Calculated properties

With r2SCAN+rVV10 with HSE06 band edges, we obtain for YScO3(110) (Pnma) with a Bi4Se3(0001) (R-3m) overlayer (remark: this method failed a lab check: a barrier's change between two metals on one substrate) an electron barrier of 4.01 eV and a hole barrier of 2.29 eV.
With r2SCAN with hybrid band edges, we obtain for the a-Ti0.6Be0.4O1.6/GaN interface (remark: a learned potential made the glass) a hole barrier of 1.095 eV.